First-principles data

According to r2SCAN+rVV10, Be-doped rock-salt MgO (6 Be replacing Mg in 16 formula units) (one quasi-random cell, stress-free) (remark: not checked against measurements; the rock-salt cell is probably only metastable; the rock-salt cell is far from its ideal form) has an energy ΔE relative to a phase-separated mixture of 0.625 MgO (B1) and 0.375 BeO (B4) of 414.6 meV per formula unit.